First-principles data

Ag2AlF5 (space group Cmcm)
functional: r²SCAN
band gap pressure coefficient: 10.2 meV/GPa
calculated volume deformation potential of the band gap aV: -0.62 eV
calculated rate of change of the minimum vertical gap with the natural logarithm of volume: -0.40 eV
bulk modulus B: 61.1 GPa